Computed values

crystal; symmetry; theory; average Bader volume of Mg [Å³]; average Bader volume of Pt [Å³]; average Bader volume of Zn [Å³]
MgPt5Zn4; P4/mmm; r²SCAN; 5.2; 19.7; 10.1